First-principles data

With HSEsol, we obtain for the (100) surface of Sr2IrO3 in Immm (7.3 Å film) a calculated VBM–CBM gap of 0.00 eV.
Calculations on Ru3FeGa2 in P4/mmm, #123 with PBEsol+DMFT yield a highest long-lived on-site d-electron moment in the paramagnetic (PM) phase of 2.459 μB and a maximum equal-time d-shell moment of 2.733 μB.
With DFT (PBEsol), we obtain for a (110)-oriented surface of WPd4Au in Pmmm, #47 (4.5 Å thick layer) a work function φ of 5.09 eV.
Calculations on a (11-20)-oriented surface of In4GaAs3Sb2 in R3m, #160 (6.6 Å thick layer) with HSE06 hybrid DFT yield an electron affinity of 4.30 eV.
With PBEsol+DMFT, we obtain for Y2Co2Ga in C2/c, #15 a highest long-lived on-site d-electron moment in the paramagnetic (PM) phase of 0.238 μB, a maximum equal-time d-shell moment of 1.451 μB and an effective mass enhancement of 1.337.
With optB88-vdW, we obtain for a (11-20)-oriented surface of ordered Hf0.5Ti0.5N in P63/mmc, #194 (6.1 Å thick layer) (remark: doubtful: it includes the strain energy of another functional's geometry) a γ_surf of 2.88 J m-2.
With EV93, we obtain for a sheet of ScSeCl in Pmmn, #59 (2 ML) a directionally averaged hole effective mass (harmonic mean) of 0.392 m_0.
Calculations on a (110)-oriented surface of Ba5Mg in P4/mmm, #123 (12.3 Å thick layer) with AM05 yield a work function φ of 0.61 eV.
Calculations on the S_Se^{0} defect (next to 3 Cd and 1 Pb) in Pb3Cd3S4Se2 in Cm, #8 (simulation box of 36 atoms) with HSE06 hybrid DFT yield a calculated largest spacing between adjacent energy levels near the Fermi level of 1.766 eV and a calculated energy separation between the highest filled and lowest empty states of 1.766 eV.
Calculations on Sr2RhAuC in P4/mmm, #123 with r2SCAN meta-GGA yield a cell volume per atom of 23.0 Å³ per atom.
Calculations on N substituting for Te in Bi2O2Te in I4/mmm (1 in 5) with DFT (PBEsol) yield a length of lattice vector a of 3.915 angstrom, a unit cell dimension c of 12.54 angstrom, a ⟨d_NN⟩ (dopant site, 22-fold coordination) of 3.646 angstrom and a relative change in volume per atom of -3.258 %.
With WC, we obtain for the Ba_La defect in La2Ni2Au in Cmmm, #65 (12.5% Ba-doped) a N(E) within ~0.4 eV of E_F of 0.785 states/eV per atom.